{"compound": "non-crystalline In–Ga–Zn oxide with [In]:[Ga]:[Zn] = 1:3:2", "system": "Zn atom (bonded to 5 O; to 4 O without the defect; 3.79 Å from the defect) at an O vacancy (charge +2; the missing O was bonded to 1 In, 1 Ga and 1 Zn; nearest metals Zn at 1.7 Å, Ga at 2.0 Å, In at 2.3 Å, Ga at 2.6 Å and Ga at 2.8 Å)", "method": "DFT (r2SCAN)", "remark": "such values missed their lab check; a learned potential made the glass", "⁶⁷Zn C_Q [MHz]": 21.6, "ηQ": 0.35}
{"compound": "an isolated pair of neutral Ga and W atoms", "system": "lowest electronic state found, positive if the W end is positive", "method": "scalar-relativistic r²SCAN", "net electric dipole at a pair distance of 0.35 Å [D]": -0.86, "net electric dipole at a pair distance of 0.4 Å [D]": 0.56, "net electric dipole at a pair distance of 0.45 Å [D]": 1.66, "net electric dipole at a pair distance of 0.5 Å [D]": 2.91, "net electric dipole at a pair distance of 0.6 Å [D]": 5.63, "net electric dipole at a pair distance of 0.7 Å [D]": 4.35}
{"compound": "gas-phase reaction BiMe2(iPr) → BiMe2 + iPr", "method": "a collision-limit estimate on r²SCAN-D4//PBE0-D3(BJ)", "remark": "not checked against measurements", "log10 of the upper limit to the high-pressure-limit rate constant (s⁻¹) at 200 °C": 1.4, "log10 of the upper limit to the high-pressure-limit rate constant (s⁻¹) at 300 °C": 4.5, "log10 of the upper limit to the high-pressure-limit rate constant (s⁻¹) at 400 °C": 6.8}
{"compound": "2H-WSe2", "system": "N_Se-N_Se associate, 2H polytype, at the measured lattice, charge 0, atom: N with 3 W at 2.00 to 2.02 Å, part of the defect", "method": "PBEsol ΔSCF on r²SCAN geometries", "remark": "such values missed their lab check", "N 1s XPS chemical shift vs. N on the Se site (q = -1) [eV]": 0.58}
{"compound": "dissociative ionization of gas-phase CHFBr2 by electron impact to give CFBr2⁺ + H + 2e⁻", "method": "PBE0-D3(BJ)//ωB97X-D3(BJ)", "thermochemical threshold Eth(0 K) [eV]": 11.95}
{"compound": "Ir2SrB2", "space_group": "Fddd", "system": "r2SCAN structure, axes a < b < c", "method": "r²SCAN + Boltzmann transport with a constant mean free path", "remark": "this method missed its lab check; the mean Hall coefficient's sign depends on the scattering that is assumed; so anisotropic that a polycrystal's value can lie far from the mean", "ordinary Hall coefficient for B ∥ a and ωcτ ≪ 1 at 295 K (RH < 0 for electrons) [×10⁻¹⁰ m³/C]": 24.7, "ordinary low-field Hall coefficient RH for B ∥ b at 295 K (negative for electrons) [×10⁻¹⁰ m³/C]": 5.21, "low-field ordinary Hall coefficient RH at 295 K for B ∥ c [×10⁻¹⁰ m³/C]": -9.60, "ordinary RH at 295 K (low-field limit, directional average, negative if electron-like) [×10⁻¹⁰ m³/C]": 6.76}
{"compound": "the reaction Ni(acac)2* → Ni(acac)* + acac* on Si-terminated NiSi2(111)", "system": "acac: acetylacetonate", "method": "harmonic transition-state theory on optB88-vdW//rev-vdW-DF2", "remark": "the same calculation in rev-vdW-DF2 missed its lab check on barriers; no saddle, and the path may rise further", "decadic logarithm of the forward rate coefficient in s⁻¹ at 200 °C": 9.6, "decadic logarithm of the forward rate coefficient in s⁻¹ at 300 °C": 9.8, "decadic logarithm of the forward rate coefficient in s⁻¹ at 400 °C": 9.9, "log10 kb (s⁻¹ per site, unit coverages) at 300 °C": -4.1, "log10 γ at 300 °C, γ = reaction probability per gas-surface collision": 0.0}
{"compound": "β-Si3N4(0001) slab carrying 6.0 OH and 6.0 NH surface groups per nm²", "system": "reaction aniline → NHPh* + H* (by N-H scission, opening one of the surface's Si-N bonds), 1.50 nm² cell", "method": "ωB97M-V//r²SCAN+rVV10", "remark": "r2SCAN+rVV10 missed its lab check on barriers; the slab has a lower form", "activation barrier from the adsorbed state [eV]": 2.84, "TS energy relative to separated reactants [eV]": 2.05}
{"compound": "free-standing (01-11) film of 6 cation layers cut from hexagonal (P-3m1) La2O3", "system": "indexed on a 3.9 × 3.9 × 6.1 Å cell, in-plane lattice relaxed, with areas as cut, bare", "method": "HSE06 on r²SCAN+rVV10 geometries", "remark": "this method missed its lab check; the k-mesh can miss a band edge", "mean bulk-based ionization potential (IP) of the top and bottom surfaces [eV]": 5.95}
{"compound": "the gas-phase abstraction MoF5 + SiH3 → MoF4 + SiH3F", "method": "r²SCAN-D4//ωB97X-D3(BJ)", "remark": "the same calculation in ωB97M-V missed its lab check on transition metals' reaction enthalpies", "ΔrH(298 K) [kJ/mol]": -183.7}
{"compound": "gas-phase electron-impact dissociative ionization PH2(SH) + e⁻ → SH⁺ + PH2 + 2e⁻", "method": "ωB97M-V//ωB97X-D3(BJ)", "remark": "not checked against measurements", "thermochemical threshold Eth(0 K) [eV]": 13.23}
{"compound": "zinc blende GaAs", "system": "Al_Ga center, neutral, 1e20 defects/cm³", "method": "PBEsol (partly with r²SCAN force constants) + T-matrix and Boltzmann transport", "remark": "the same calculation in r2SCAN missed its lab check", "κL (300 K, defect mass perturbation only) [W/mK]": 32.5, "κL (300 K, defect IFC perturbation only) [W/mK]": 35.6}
{"compound": "attack by H2O2, with retention of its O–O bond, that ruptures the Ge–O bond of a GeF3-OGe(OH)3 cluster representing GeO2 in aqueous medium", "system": "3 further explicit waters, etchant at 1 mol/L, associative path", "method": "LC-ωPBE-D3(BJ)/SMD//B3LYP-D4", "remark": "this method missed its lab check; in ωB97M-V/SMD it lies below a neighboring minimum, so is no barrier from that side", "ΔG(separated reactants → TS2) at 25 °C (H transfer) [kJ/mol]": -4.2, "relative Gibbs energy of TS4 (hydrogen transfer, 25 °C, separated reactants taken as zero) [kJ/mol]": -11.9, "relative Gibbs energy of TS5 (H transfer, 25 °C, separated reactants = 0) [kJ/mol]": -12.8}
{"compound": "4H-SiC", "system": "Y_Si center, 4H polytype, quasi-cubic (k) Si site, charge -1, no free-carrier scattering, 1e20 defects/cm³, 300 K, relaxation-time approximation", "method": "PBEsol (partly with r²SCAN force constants) + T-matrix and Boltzmann transport", "remark": "the same calculation in r2SCAN missed its lab check on dopants that give free carriers; the defect's scattering is probably a little low; from a small supercell, whose images affect the defect strongly", "ν at 50% cumulative κL [THz]": 2.6, "mean free path below which phonons carry 50% of the heat [nm]": 560}
{"compound": "gas-phase dissociative electron attachment e⁻ + Nb(OMe)3 → Nb(OMe)2⁻ + OCH3", "method": "PBE0-D3(BJ)//ωB97X-D3(BJ)", "remark": "not checked against measurements", "thermochemical threshold Eth(0 K) [eV]": 3.45}
{"compound": "gas-phase reaction Zn(acac)2(NMe3) → Zn(acac)2 + NMe3", "system": "acac: acetylacetonato", "method": "a collision-limit estimate on PBE0-D3(BJ)", "remark": "not checked against measurements", "log10 of the upper limit to the high-pressure-limit rate constant (s⁻¹) at 200 °C": 12.8}
{"compound": "BHF* dissociation to BH* + F* at the (211) surface of rhodium", "method": "harmonic transition-state theory on rev-vdW-DF2", "remark": "this method missed its lab check on barriers; a lower path, on which other bonds change too, may exist", "decadic logarithm of the forward rate coefficient in s⁻¹ at 200 °C": 2.9, "decadic logarithm of the forward rate coefficient in s⁻¹ at 300 °C": 4.5, "decadic logarithm of the forward rate coefficient in s⁻¹ at 400 °C": 5.6, "log10 kb (s⁻¹ per site, unit coverages) at 300 °C": 1.3}
{"compound": "amorphous InGaZnO4", "system": "Zn atom (bonded to 4 O at 1.94 to 2.07 Å), defect-free, quenched sample 8", "method": "DFT (r2SCAN)", "remark": "such values missed their lab check; a learned potential made the glass", "⁶⁷Zn C_Q [MHz]": 24.6, "ηQ": 0.21}
{"compound": "hydroxylated α-cristobalite SiO2(101) (single silanols, 4.9 OH/nm²)", "system": "surface O atom (bonded to Si, and to Si of the adsorbate; 0.4 Å below the adsorbate-free surface's top heavy atom) beside the adsorbed product of the step O-SiPh(OMe)2* + H2O → O-SiPh(OH)(OMe)* + MeOH (earlier: SiPh(OMe)3 binds at O-H and loses OMe as MeOH), coverage 0.61 per nm²", "method": "PBEsol ΔSCF on r²SCAN+rVV10 geometries", "remark": "its lab check passed, but had no case like this; the product may have lower forms", "O 1s XPS peak position on a binding-energy scale zeroed at the adsorbate-free surface's vacuum level and calibrated with one measured line [eV]": 537.77, "ΔEB(O 1s) relative to the substrate line [eV]": -0.17}
{"compound": "gaseous WBr", "method": "r²SCAN-D4//PBE0-D3(BJ)", "energy of the broken-symmetry quartet relative to the sextet [kJ/mol]": 72.0}
{"compound": "gaseous CH3CF=CH2", "system": "name: 2-fluoropropene", "method": "ωB97M-V//ωB97X-D3(BJ)", "C 2p character of the orbital vacated on vertical ionization [%]": 81, "F 2p character of the orbital vacated on vertical ionization [%]": 11, "H 1s character of the orbital vacated on vertical ionization [%]": 5, "RMS radius of the vertically ionized orbital [Å]": 1.4}
{"compound": "interstitial O in a non-crystalline In-Ga-Zn mixed oxide (In:Ga:Zn = 2:1:1 by moles of metal)", "system": "at a site where it rests at charge 0 as a peroxide ion, with O bonded to In at 2.12 Å, In at 2.22 Å, and O bonded to Zn at 2.01 Å, In at 2.16 Å", "method": "hybrid DFT (HSE06)", "remark": "a learned potential made the glass; not checked against measurements, and a related check on crystals missed; a single hole may be bound too weakly; one site in one model", "(0/-1) level's depth below the conduction band minimum [eV]": -0.26, "(-1/-2) level's depth below the conduction band minimum [eV]": 0.93, "acceptor ionization energy (0/-1) [eV]": 2.51, "(-1/-2) level relative to the valence band maximum [eV]": 1.32}
{"compound": "alpha-Ge", "system": "Te_Ge center, charge +2, no free-carrier scattering, 1e20 defects/cm³", "method": "PBEsol (partly with r²SCAN force constants) + T-matrix and Boltzmann transport", "remark": "the same calculation in r2SCAN missed its lab check on dopants that give free carriers; from a small supercell, whose images affect the defect strongly; the host's gap nearly or wholly closes in this functional", "reduction in lattice thermal conductivity at 300 K [%]": 26, "excess thermal resistivity at 300 K [m K/kW]": 6.9}
{"compound": "neutral loss of NH2 on electron ionization of gaseous Zr(NH2)4 (products: Zr(NH2)3⁺ + NH2 + 2 e⁻)", "method": "ωB97M-V//ωB97X-D3(BJ)", "remark": "not checked against measurements", "thermochemical threshold Eth(0 K) [eV]": 9.99}
{"compound": "monoclinic ZrO2", "space_group": "P21/c", "system": "Ti_Zr center, charge +1, spin 1/2, about C1 symmetry, nucleus: O with 1 Ti at 1.86 Å and 2 Zr at 2.19 to 2.24 Å, 2.61 Å from the atom with the most spin", "method": "hybrid DFT (HSE06)", "remark": "a lower, rearranged state exists", "¹⁷O A-tensor eigenvalue of smallest magnitude [MHz]": -0.08, "¹⁷O principal hyperfine coupling constant (middle by magnitude) [MHz]": -0.85, "oxygen-17 hyperfine interaction tensor eigenvalue farthest from zero [MHz]": -40.2, "core contribution to the ¹⁷O Fermi contact term [MHz]": 11.5}
{"compound": "gas-phase DEA reaction CFClBrI + e⁻ → CFClI + Br⁻", "method": "PBE0-D3(BJ)//ωB97X-D3(BJ)", "remark": "not checked against measurements", "thermochemical threshold Eth(0 K) [eV]": -0.87}
{"compound": "clean Ru(0001) surface", "system": "C atom (bonded to 4 C) of intact adsorbed tBuCOOH, coverage 0.99 per nm²", "method": "r²SCAN+rVV10", "shortest C–C bond length [Å]": 1.51, "C-C bond length (max) [Å]": 1.54, "height h above the top non-H atom of the adsorbate-free slab [Å]": 4.4}
{"compound": "gas-phase DEA reaction H3PO3 + e⁻ → HOPHO2 + H⁻", "system": "parent molecule: phosphonic acid", "method": "B2GP-PLYP-D3(BJ)//ωB97X-D3(BJ)", "remark": "not checked against measurements", "thermochemical threshold Eth(0 K) [eV]": 4.33}
{"compound": "aqueous Hf-O scission with F⁻ as the etching species (Hf(OH)3-OHf(OH)3 cluster for HfO2)", "system": "3 further explicit waters, etchant at 1 mol/L, a path on which the metal first binds the new group", "method": "LC-ωPBE-D3(BJ)/SMD//B3LYP-D4", "remark": "this method missed its lab check; includes the metal's uptake of water; the metal may hold too few waters; forms with a further bridge, which can be much lower, were left out", "Gibbs energy change ΔG for forming the prereaction complex from the separated reactants at 25 °C [kJ/mol]": -33.7, "relative Gibbs energy of TS1 (Hf-F formation, 25 °C, separated reactants taken as zero) [kJ/mol]": -10.4, "ΔG(separated reactants → intermediate) at 25 °C, with the bond still intact and a new ligand other than water on the metal [kJ/mol]": -92.9, "ΔG_TS2 relative to the free reactants (Hf-O breaking, T = 25 °C) [kJ/mol]": -40.6, "Gibbs free energy of the product complex relative to the separated reactants at 25 °C [kJ/mol]": -41.1}
{"compound": "4H-SiC slab with SiO2-covered polar surfaces", "system": "Si atom (bonded to 4 C at 1.81 to 1.94 Å; bonded to the added C; 3.3 Å into the 4H-SiC from the interface at the Si face (0001) of 4H-SiC) at interstitial C (charge 0; spin moment 2 μB; 4.2 Å into the 4H-SiC from the interface at the Si face (0001) of 4H-SiC) in a stack", "method": "PBEsol ΔSCF on HSE06 geometries", "remark": "atoms' shifts narrowly missed their lab check; one small model of the interface; the mean of any spin-split line; the frozen core made Si's shifts 12% too large in test molecules", "Si 2p CLS vs. the mean BE inside defect-free 4H-SiC [eV]": -0.15}
{"compound": "a-Hf2Si2O5N2", "system": "reaction Si-O + HF → Si-F + H-O of one molecule with one Si-O bond, at one 1.6 Å bond picked for a low transition state, with the attacked Si bonded to 3 O and 1 N, and the leaving O to 1 Si and 1 Hf at an angle of 137° to the bond", "method": "rev-vdW-DF2 on r²SCAN+rVV10 geometries", "remark": "barely checked against measurements; a learned potential made the glass; other bonds change too; probably about 0.2 eV too low, to judge by coupled cluster on molecules; the search is unsure in glasses with a metal; the highest of 2 saddles; includes the molecule's move from another atom, where it may react more easily; the attacked bond doesn't fully break", "activation energy relative to the molecule's lowest-energy state next to the bond [eV]": 0.08}
{"compound": "TiAl3", "space_group": "I4/mmm", "system": "V_Al center, site of multiplicity 4 and symmetry -4m2, D022 structure", "method": "r²SCAN + dilute-defect thermodynamics with r²SCAN vibrations", "remark": "this method missed its lab check on diffusion in compounds; uses lower magnetic states in which it wasn't relaxed", "log10 ceq (per lattice site) at 400 °C, stoichiometric composition": -19.0, "lg cd at thermal equilibrium, 400 °C, +0.2 at.% Al off stoichiometry, cd per lattice site": -20.8, "lg cd at thermal equilibrium, 400 °C, +0.2 at.% Ti off stoichiometry, cd per lattice site": -17.3}